{"compound": "CuSc₁₆Ge₇Se₃₂", "space_group": "P4̄3m", "method": "HSEsol", "magnetic moment [μB/atom]": 0.00}
{"compound": "Ca₃NiPd intermetallic", "space_group": "P2₁/m", "system": "(001) facet, treated as non-magnetic", "method": "r2SCAN meta-GGA", "surface energy [J/m2]": 0.74}
{"compound": "(110) Ag₂CdGeSe₄ surface", "space_group": "I4̄", "method": "r2SCAN meta-GGA", "remark": "perhaps lowered by a distortion", "surface energy [J/m2]": 0.40}
{"compound": "cadmium tin bismuth arsenide CdSnBiAs", "space_group": "R3m", "method": "r²SCAN+rVV10", "magnetic moment [μB/atom]": 0.00}
{"compound": "LiSr4B3N6", "space_group": "Im-3m", "method": "HSE06 hybrid DFT", "calculated least direct gap [eV]": 4.17, "calculated band gap with spin-orbit coupling [eV]": 3.21}
{"compound": "calcium protactinium phosphide Ca₂PaP₃", "space_group": "C2/m", "method": "HSE06 hybrid DFT", "calculated band gap [eV]": 1.47}
{"compound": "Cd4ZnTe5", "space_group": "I-4", "system": "(312) surface", "method": "r2SCAN meta-GGA", "surface energy [J/m2]": 0.28}
{"compound": "AgSbSe", "space_group": "Pnma", "method": "r2SCAN meta-GGA", "density [g/cm³]": 5.78, "energy above competing phases [meV/atom]": 29, "cohesive energy [eV/atom]": 2.78}